DFT results

## KAsS2 (P-3m1)
DFT-LDA results
hole mass (harmonic mean over directions): 0.823 m_e
shear modulus (Hill average): 30.54 GPa
Young's modulus (Hill average): 77.03 GPa
elastic constant C11: 93.30 GPa
elastic constant C12: 34.36 GPa

## BiSc3S2Te4 (R3m)
TASK results
hole mass (harmonic mean over directions): 0.368 m_e

## HfSnGe2O8 (C2/m)
r²SCAN results
hole mass (harmonic mean over directions): 1.542 m_e

## In4Ga3P7 (R3m)
r²SCAN results
hole mass (harmonic mean over directions): 0.208 m_e